DFT results

According to r2SCAN meta-GGA, N_O-Sn_Ga in monoclinic gallium(III) oxide (charge 0, on the O site with 4 Ga at 1.87 to 2.07 Å and the Ga site with 6 O at 1.94 to 2.07 Å) (remark: such values missed their lab check, which had only other elements) has a defect-induced change in the 2p binding energy of one gallium atom 2.3 Å from the center of the defect (initial-state model, relative to the perfect crystal) of -0.23 eV, a defect-induced change in the 2p binding energy of one gallium atom 2.4 Å from the center of the defect (initial-state model, relative to the perfect crystal) of -0.17 eV, a defect-induced change in the 2p binding energy of one gallium atom 2.5 Å from the center of the defect (initial-state model, relative to the perfect crystal) of -0.32 eV and a defect-induced change in the 2p binding energy of one gallium atom 4.4 Å from the center of the defect (initial-state model, relative to the perfect crystal) of 0.16 eV.
At the optB88-vdW//rev-vdW-DF2 level, the SiH3OC(CH3)(CHC(CH3)(O)) surface species on Co(0001) (remark: the same calculation in rev-vdW-DF2 missed its lab check; a lower, chelated state may have been missed; some starts fell apart, so it may be short-lived) shows an adsorption energy E_ads (negative = bound) of -1.04 eV and an E_f (vs. CH4(g), H2O(g), SiH4(g), H2(g)) of 3.96 eV.
At the ωB97M-V//ωB97X-D3(BJ) level, the gas-phase ion-pair formation e⁻ + Mo(CO)2(PMe3) → Mo(CO)2⁻ + PMe3⁺ + e⁻ (remark: not checked against measurements) shows a 0 K thermochemical threshold energy of 8.99 eV.
According to rev-vdW-DF2, the band of the umbrella of CH3 bonded to O (mixed with the antisymmetric deformation of CH3 bonded to O; 8 modes per cell) on α-cristobalite SiO2(101) slab bearing 4.9 OCH3 per square nanometer of surface (1.6 nm² cell) (remark: such values missed their lab check in r2SCAN+rVV10) has an intensity-weighted mean harmonic frequency of 1429 cm⁻¹.
According to scalar-relativistic Hartree-Fock, an isolated pair of neutral N and Sn atoms (lowest electronic state found, relative to the separate atoms) (remark: not checked against measurements) has a pair potential V(r) at r = 0.15 Å of 11438.0 eV, a pair potential V(r) at r = 0.2 Å of 6662.7 eV, a pair potential V(r) at r = 0.25 Å of 4137.8 eV, a pair potential V(r) at r = 0.3 Å of 2712.8 eV, a pair potential V(r) at r = 0.35 Å of 1874.7 eV and a pair potential V(r) at r = 0.4 Å of 1352.1 eV.
At the transition-state theory on r²SCAN+rVV10 (no better than guessing on published processes) level, the initial uptake of bis(ethylcyclopentadienyl)ruthenium after the inhibitor 3-hexyne (100 Pa; a full layer wherever it stays) on clean (0001) surface of ruthenium versus AlN(0001) with 3/4 ML of NH2 and 1/4 ML of NH3 bound atop the surface Al atoms (precursor at 10 Pa) (remark: this method missed its lab check on sticking probabilities; first steps on ideal surfaces, not a film's selectivity; this approach missed its lab check on selectivity; uptake on AlN may be too low; uptake on Ru(0001) is rough) shows a log10 of the Ru(0001)/AlN uptake rate ratio at 150 °C of 19.9, a log10 of the Ru(0001)/AlN uptake rate ratio at 250 °C of 15.9 and a log10 of the Ru(0001)/AlN uptake rate ratio at 350 °C of 13.2.
According to transition-state theory on ωB97M(2)//PBE0-D3(BJ) with Lindemann falloff, the gas-phase reaction AlH2Br → AlBr + H2 (remark: the same calculation in ωB97M-V missed its lab check on main-group rates; the program warned about an electronic state) has a log10 k(T, p) in s⁻¹ for T = 300 °C, p = 100 Pa, bath gas N2 of -18.0.
According to r²SCAN-D4//ωB97X-D3(BJ), gaseous GaMe2(CF3) (name: dimethyl(trifluoromethyl)gallium) (remark: not checked against measurements) has an adiabatic ionisation energy of 8.76 eV, an adiabatic EA of 0.70 eV and an anion VDE of 1.61 eV.
At the rev-vdW-DF2 level, an ordered monolayer of the carboxylic acid C19H38O2 (R-COOH → RCOO* + H*, R = octadecyl, H* on a surface anion) on Al2O3(0001) (α phase, clean surface) (2.56 molecules per nm², 1 per cell) (remark: this kind of calculation missed its lab check; such changes were mostly too negative; a surface atom has sunk, which raises the work function, and another form may be as low) shows a work function shift ΔΦ on coating (vacuum-level step, excluding band bending) of 0.79 eV.
According to r²SCAN-D4//ωB97X-D3(BJ), gaseous AuCl (name: gold monochloride) (remark: not checked against measurements) has a vertical electron affinity of 2.18 eV, an adiabatic EA of 2.27 eV and an anion VDE of 2.54 eV.
At the PW6B95-D3(BJ)//ωB97X-D3(BJ) level, the reactant complex of the gas-phase reaction Hf(CH3O)3Cp + SiH3NHSiH3 → Hf(N(SiH3)2)(CH3O)2Cp + CH3OH (singlet; second reactant: a molecular model of an imide bridge; surface modeled: silicon nitride) (remark: not checked against measurements) shows an enthalpy relative to the separated reactants at 298 K of -38.8 kJ mol⁻¹.
At the r²SCAN+rVV10//rev-vdW-DF2 level, AlCp adsorbed on Al-terminated γ-TiAl(110) (remark: the same calculation in rev-vdW-DF2 missed its lab check; the slab's lower magnetic state isn't used) shows a formation energy (against AlCp(g)) of -2.45 eV and a formation energy, ΔE_form, using solid Al, CH4 gas and H2 gas as references of 5.30 eV.
At the harmonic transition-state theory on rev-vdW-DF2 level, the reaction MoO2Br2* → MoOBr2* + O* on Mo(111) (remark: this method missed its lab check on barriers; it probably has a faster way to split) shows a log10(k1/s⁻¹), forward step, T = 200 °C of 5.0, a log10(k1/s⁻¹), forward step, T = 300 °C of 6.4, a log10(k1/s⁻¹), forward step, T = 400 °C of 7.4, a base-10 logarithm of the per-site reverse rate constant in s⁻¹ at 300 °C and unit coverages of 6.4 and a log10 γ at 300 °C, γ = reaction probability per gas-surface collision of 0.0.
According to r²SCAN+rVV10//rev-vdW-DF2, the reaction 7 CoSi(s) + Co(acac)3(g) → 4 Co2Si(s) + 3 SiO2(s) + 39/4 C(s) + 21/4 CH4(g) (acac: acetylacetonate) (remark: this method missed its lab check, putting depositions too far uphill) has a ΔE_elec of reaction of -16.03 eV, a thermodynamic driving force as ΔG of reaction at 200 °C, each gas at 1 bar of -18.34 eV, a thermodynamic driving force as ΔG of reaction at 300 °C, each gas at 1 bar of -18.74 eV and a thermodynamic driving force as ΔG of reaction at 400 °C, each gas at 1 bar of -19.12 eV.
According to ωB97X-D3(BJ), gaseous MnBr(CO)5⁻ (doublet, anion of: bromopentacarbonylmanganese) has a lowest spin population on any one carbonyl ligand from Hirshfeld analysis of 0.00 and a highest CO ligand spin population (Hirshfeld) of 0.06.
According to ωB97M-V//ωB97X-D3(BJ), dissociative ionization of gaseous NbF5(PH3) to NbF5⁺ + PH3 + 2e⁻ by electron impact (remark: not checked against measurements) has a 0 K thermochemical threshold energy of 13.68 eV.